At the vdW-DF-cx level, Na2CuN (space group P4/mmm) (remark: doubtful: it includes the strain energy of another functional's geometry) shows a formation energy referenced to the Pm-3m phases of Cu3N and Na3N of -180.5 meV per atom.
According to GGA-PBEsol, CuNa5N2 (space group I4/mmm) (remark: doubtful: the cell and its end members may not have kept one structure) has a formation energy referenced to the Pm-3m phases of Cu3N and Na3N of -93.67 meV per atom.